Computed values

MnFe2 in P-3m1 by MACE-MPA-0 (machine-learned potential) -> elastic constant C44 71.43 GPa, Poisson's ratio (Hill average) 0.208, longitudinal speed of sound in a polycrystal 5.253 km/s, transverse speed of sound in a polycrystal 3.191 km/s, elastic Debye temperature 468.3 K